Calculated properties

a-InGaZnO₄ at a low density of 5.53 g/cm³, O atom (bonded to 2 Ga and 1 Zn; 3.42 Å from the defect) at interstitial H (charge -1; as a hydroxyl; nearest metals Ga at 2.3 Å, Zn at 2.6 Å, In at 2.8 Å, In at 2.8 Å and Zn at 2.9 Å) by DFT-r2SCAN (remark: not checked against measurements; a learned potential made the glass; it may ionize in a larger cell; metals trap two of the electrons, and in HSE06 such forms are almost never as stable as charge +1; includes a lasting rearrangement of the glass; without the cell's charged background, about 0.2 eV higher per unit of positive charge; with the core hole its sign may differ) -> initial-state O 1s binding-energy shift (relative to its element's mean in the defect-free film) 0.43 eV, initial-state O 1s binding-energy shift (relative to the same atom without the defect) 0.20 eV
amorphous In-Ga-Zn oxide (In:Ga:Zn = 3:1:2), O atom (bonded to 3 In; 3.81 Å from the defect) at an O vacancy (charge 0; the missing O was bonded to 3 In; nearest metals In at 1.8 Å, In at 1.8 Å, In at 2.1 Å, Ga at 3.6 Å and Zn at 3.7 Å) by DFT-r2SCAN (remark: not checked against measurements; a learned potential made the glass; with the core hole its sign may differ) -> initial-state O 1s binding-energy shift (relative to its element's mean in the defect-free film) -0.42 eV, initial-state O 1s binding-energy shift (relative to the same atom without the defect) 0.02 eV
non-crystalline In–Ga–Zn oxide with [In]:[Ga]:[Zn] = 10:1:1, O atom (bonded to 3 In and 1 Zn; 3.50 Å from the defect) at interstitial H (charge -1; as H on metal; nearest metals In at 1.8 Å, In at 2.7 Å, In at 2.7 Å, In at 3.1 Å and In at 3.1 Å) by DFT-r2SCAN (remark: not checked against measurements; a learned potential made the glass; usually not the lowest form at this charge; without the cell's charged background, about 0.2 eV higher per unit of positive charge; with the core hole its sign may differ) -> initial-state O 1s binding-energy shift (relative to its element's mean in the defect-free film) 0.35 eV, initial-state O 1s binding-energy shift (relative to the same atom without the defect) -0.15 eV
non-crystalline In–Ga–Zn oxide with [In]:[Ga]:[Zn] = 3:1:1, O atom (of a hydroxyl; neighbours In at 2.23 Å (which has 6 O), In at 2.31 Å (6 O), In at 2.32 Å (7 O); H at 0.981 Å; 0.98 Å from the defect) at interstitial H (charge -1; as a hydroxyl; nearest metals In at 2.5 Å, In at 2.6 Å, In at 2.7 Å, Zn at 2.8 Å and In at 2.8 Å) by DFT-r2SCAN (remark: not checked against measurements; a learned potential made the glass; metals trap two of the electrons, and in HSE06 such forms are almost never as stable as charge +1; includes a lasting rearrangement of the glass; without the cell's charged background, about 0.2 eV higher per unit of positive charge; with the core hole its sign may differ) -> initial-state O 1s binding-energy shift (relative to its element's mean in the defect-free film) 0.64 eV, initial-state O 1s binding-energy shift (relative to the same atom without the defect) 0.73 eV
amorphous In-Ga-Zn oxide (In:Ga:Zn = 5:1:6), O atom (bonded to 2 In and 2 Zn; 2.74 Å from the defect) at interstitial H (charge -1; as a hydroxyl; nearest metals Zn at 2.5 Å, In at 2.6 Å, In at 2.6 Å, Ga at 2.7 Å and Zn at 2.9 Å) by DFT-r2SCAN (remark: not checked against measurements; a learned potential made the glass; it may ionize in a larger cell; metals trap two of the electrons, and in HSE06 such forms are almost never as stable as charge +1; without the cell's charged background, about 0.2 eV higher per unit of positive charge; with the core hole its sign may differ) -> initial-state O 1s binding-energy shift (relative to its element's mean in the defect-free film) 0.32 eV, initial-state O 1s binding-energy shift (relative to the same atom without the defect) 0.26 eV
non-crystalline In–Ga–Zn oxide with [In]:[Ga]:[Zn] = 2:2:1, O atom (neighbours Ga at 1.87 Å (which has 4 O), Zn at 1.97 Å (4 O), Zn at 2.07 Å (5 O), In at 2.36 Å (6 O)), sample 7, generated by quenching, no defect introduced by DFT-r2SCAN (remark: not checked against measurements; a learned potential made the glass) -> initial-state O 1s binding-energy shift (relative to its element's mean in the defect-free film) 0.26 eV
amorphous gallium-zinc oxide (1:2 Ga:Zn), O atom (bonded to 1 Ga and 3 Zn; to 1 Ga and 2 Zn without the defect; 3.02 Å from the defect) at an O vacancy (charge 0; the missing O was bonded to 4 Zn; nearest metals Zn at 1.5 Å, Zn at 1.5 Å, Zn at 1.8 Å, Ga at 2.9 Å and Zn at 3.0 Å) by DFT-r2SCAN (remark: not checked against measurements; a learned potential made the glass; with the core hole its sign may differ) -> initial-state O 1s binding-energy shift (relative to its element's mean in the defect-free film) 0.42 eV, initial-state O 1s binding-energy shift (relative to the same atom without the defect) 0.63 eV
non-crystalline In–Ga–Zn oxide with [In]:[Ga]:[Zn] = 4:2:3, O atom (neighbours Zn at 1.90 Å (which has 4 O), In at 2.13 Å (5 O), In at 2.15 Å (6 O); 2.57 Å from the defect) at interstitial H (charge -1; as H on metal; nearest metals Zn at 1.6 Å, In at 2.1 Å, In at 2.9 Å, In at 3.0 Å and In at 3.1 Å) by DFT-r2SCAN (remark: not checked against measurements; a learned potential made the glass; usually not the lowest form at this charge; without the cell's charged background, about 0.2 eV higher per unit of positive charge; with the core hole its sign may differ) -> initial-state O 1s binding-energy shift (relative to its element's mean in the defect-free film) -0.73 eV, initial-state O 1s binding-energy shift (relative to the same atom without the defect) -1.09 eV
non-crystalline In–Ga–Zn oxide with [In]:[Ga]:[Zn] = 2:1:1, O atom (bonded to 2 In, 1 Ga and 1 Zn; 3.68 Å from the defect) at an O vacancy holding one H (charge +1; as H on metal; the missing O was bonded to 1 In, 1 Ga and 2 Zn; nearest metals In at 1.9 Å, Zn at 2.0 Å, Zn at 2.1 Å, Ga at 2.2 Å and Ga at 3.6 Å) by DFT-r2SCAN (remark: not checked against measurements; a learned potential made the glass; without the cell's charged background, about 0.2 eV higher per unit of positive charge; with the core hole its sign may differ) -> initial-state O 1s binding-energy shift (relative to its element's mean in the defect-free film) 0.07 eV, initial-state O 1s binding-energy shift (relative to the same atom without the defect) -0.06 eV
non-crystalline In–Ga–Zn oxide with [In]:[Ga]:[Zn] = 2:3:1, O atom (bonded to 2 In, 1 Ga and 1 Zn; 3.47 Å from the defect) at interstitial H (charge +1; as a hydroxyl; nearest metals Ga at 2.6 Å, In at 2.6 Å, Ga at 2.7 Å, In at 2.8 Å and In at 3.0 Å) by DFT-r2SCAN (remark: not checked against measurements; a learned potential made the glass; without the cell's charged background, about 0.2 eV higher per unit of positive charge; with the core hole its sign may differ) -> initial-state O 1s binding-energy shift (relative to its element's mean in the defect-free film) 0.34 eV, initial-state O 1s binding-energy shift (relative to the same atom without the defect) 0.30 eV